First-principles data

When TiNi₂Al₅ in Cm, No. 8 is calculated with SevenNet-l3i5 (machine-learned potential), the ΔE_f is -0.4 eV per atom.

When NiCo5Ge3 in P63/mcm is calculated with r²SCAN (remark: doubtful: it includes the strain energy of another functional's geometry), the ΔE_f is 0.0 eV per atom.

We ran LDA on CsBiSe₂ in R3m, No. 160 and found that its ΔE_f is -0.8 eV per atom.

We ran SCAN+rVV10 on La2CuAu3Sb4 in P-4m2 (remark: doubtful: it includes the strain energy of another functional's geometry) and found that its ΔE_f is -0.7 eV per atom.

When Sr₂TeI₂ in R3̄m, No. 166 is calculated with BEEF-vdW, the ΔE_f is -1.9 eV per atom.

We ran RPA@r2SCAN on K₂InH₅ in P4/mmm, No. 123 (remark: doubtful: it includes the strain energy of another functional's geometry) and found that its ΔE_f is -0.1 eV per atom.

When B₄N₂PAs in Cm, No. 8 is calculated with r²SCAN, the ΔE_f is -0.1 eV per atom.

When NiCu₄Ag₂In₂ in C2/m, No. 12 is calculated with SOGGA, the ΔE_f is 0.0 eV per atom.

When NaAlS₂ in P3̄m1, No. 164 is calculated with GGA-PBEsol, the ΔE_f is -1.2 eV per atom.

We ran HSE06+D3(BJ) on FeNb2S6 in Cc (remark: doubtful: it includes the strain energy of another functional's geometry) and found that its ΔE_f is -0.9 eV per atom.

When MnCu₄S₅ in I4̄, No. 82 is calculated with r²SCAN (remark: doubtful: it includes the strain energy of another functional's geometry), the ΔE_f is -0.4 eV per atom.

When Ge3Se4 in C2/m is calculated with PET-OMAD-S (machine-learned potential), the ΔE_f is -0.2 eV per atom.

We ran HSE on Mg₃CdN₂O in P4/mmm, No. 123 and found that its ΔE_f is -0.9 eV per atom.

We ran r²SCAN on LaPtAsO in P4/nmm and found that its ΔE_f is -2.1 eV per atom.

We ran MACE-MPA-0 (machine-learned potential) on PdCo₂NiGe₄ in Pm, No. 6 and found that its ΔE_f is -0.3 eV per atom.

We ran WC on LaPt₂Pb₂ in P4/nmm, No. 129 (remark: doubtful: it includes the strain energy of another functional's geometry) and found that its ΔE_f is -0.5 eV per atom.

When Mn3Fe2Co in Cm is calculated with BEEF-vdW (remark: doubtful: it includes the strain energy of another functional's geometry), the ΔE_f is 0.1 eV per atom.

We ran LDA on Ba2IrPtO6 in P-3m1 (remark: doubtful: it includes the strain energy of another functional's geometry) and found that its ΔE_f is -1.9 eV per atom.

When Ba₂Pd₃ in R3̄m, No. 166 is calculated with r²SCAN, the ΔE_f is -0.5 eV per atom.

We ran GGA-PBEsol on VGe in P2₁3, No. 198 and found that its ΔE_f is -0.3 eV per atom.

We ran r2SCAN+rVV10 on PtNb₂Se₆ in C2/m, No. 12 (remark: doubtful: it includes the strain energy of another functional's geometry) and found that its ΔE_f is -0.7 eV per atom.

When Sn₇C in Pm, No. 6 is calculated with r²SCAN, the ΔE_f is 0.4 eV per atom.

When IrCu6 in Fmmm is calculated with MACE-MPA-0 (machine-learned potential), the ΔE_f is 0.1 eV per atom.

When TiSe2 in R-3m is calculated with TPSS (remark: doubtful: it includes the strain energy of another functional's geometry), the ΔE_f is -1.2 eV per atom.